Calculated properties

Sc3Ni2Ga [P4/mmm, #123], (110)-oriented surface, 4.5 Å thin film | r2SCAN meta-GGA | work function Φ: 3.30 eV
Nb6MoCr [I4/mmm] | DFT (PBEsol) | theoretical band gap Eg: 0.00 eV
WPt3 [Pmmn, #59], W_Pt⁰ (site 2 of 2), in the tungsten-rich limit, using a cell of 32 atoms | r2SCAN+SOC (remark: doubtful: it includes the strain energy of another functional's geometry) | formation energy E_f: 0.17 eV
ordered Hg0.25Zn0.75S0.75Se0.25 [R3m, #160], (11-20)-oriented surface, 7.8 Å thin film | DFT (PBEsol) | electron affinity (EA): 4.20 eV
Cs2VOF5 [I4mm, #107], (100)-oriented surface, 6.2 Å thin film | HSE06 hybrid DFT | theoretical Eg (direct): 4.983 eV
CoTeS [P3m1], sheet, 1 layer | r2SCAN meta-GGA (remark: doubtful) | work function Φ: 4.54 eV
Y6PtZn5 [Cmmm], (010) surface, 14.9 Å film | DFT (PBEsol) | DOS near EF (about ±0.2 eV): 0.763 states/eV per atom
MgScInS4 [Imma, #74], Te_S (next to 1 In, 1 Mg and 2 Sc), substitution level 1/16 | r2SCAN meta-GGA | cell length a: 7.608 Å | lattice parameter b: 7.611 Å | c-axis lattice parameter: 10.84 Å | mean distance between the dopant and its 4 nearest neighbours: 2.812 Å | relative change in volume per atom: 2.562 %
MoPt2 [Immm], (110) surface, 9.0 Å film | DFT (PBEsol) | E_surf: 2.30 J/m2
Cu2AgSn3Sb3 [R3, #146] | r2SCAN-L | DOS near EF (about ±0.4 eV): 0.445 states/eV per atom
MgGa2GeO6 [C2/c, #15], (110)-oriented surface, 12.9 Å thin film | DFT-LDA | theoretical Eg (direct): 2.282 eV
AgZnGa [P3m1] | r2SCAN meta-GGA | formation enthalpy: 0.04 eV/atom
PtNi6 [R-3m, #166] | PET-OMat-S (machine-learned potential) | lowest q = 0 optical phonon frequency ν_opt (minus sign if imaginary): 51.98 1/cm
Sc3Se2S [Immm, #71] | DFT-LDA (remark: doubtful: it includes the strain energy of another functional's geometry) | formation enthalpy: -1.91 eV/atom
A15 Nb3Si [Pm-3n], Cr substituting for Si, 1 in 8 | HSEsol | DOS near EF (about ±0.4 eV): 0.751 states/eV per atom
Fe5PtPdNi3 [Amm2, #38], (010)-oriented surface, 7.2 Å thin film | DFT (PBEsol) | DOS near EF (about ±0.2 eV): 1.024 states/eV per atom | spin polarization ratio near the Fermi energy: -60.61 % | maximum spin magnetic moment on a single atom: 3.043 μB
W2AgCuAl8 [P312], neutral W vacancy (next to 9 Al and 3 Cu), 36-atom cell, from the pure elements | DFT (PBEsol) | formation energy E_f: 1.27 eV
Hf5MoRu4 [P4/mmm, #123] | BEEF-vdW (remark: doubtful: it includes the strain energy of another functional's geometry) | formation enthalpy: -0.66 eV/atom
Y8BTe4S3 [R-3m, #166], C_S, substitution level 1/6 | DFT-LDA (remark: doubtful: it includes the strain energy of another functional's geometry) | energy of substitution: 3.84 eV
Cd3S2Te [P3m1, #156], (11-20)-oriented surface, 8.5 Å thin film | HSE06 hybrid DFT | electron affinity (EA): 3.87 eV
ordered Ta0.8Nb0.2Mo [P4/mmm, #123], (110)-oriented surface, 4.5 Å thin film | DFT (PBEsol) (remark: doubtful) | DOS near EF (about ±0.2 eV): 1.469 states/eV per atom
MgLa2Y [C2/m, #12], (100)-oriented surface, 7.8 Å thin film | r2SCAN meta-GGA | mean nearest-neighbour distance: 3.340 Å | slab thickness d between the centres of the outermost atoms: 5.434 Å | closest atom–atom distance: 3.213 Å
ordered KPbAs0.5Sb0.5 [P3m1, #156] | r2SCAN meta-GGA | atomic volume: 35.8 Å³ per atom
Hf6PtIn2 [P-62m, #189], In_i⁰, 27-atom supercell | r2SCAN+D3(BJ)-ATM+SOC | DOS near EF (about ±0.4 eV): 0.760 states/eV per atom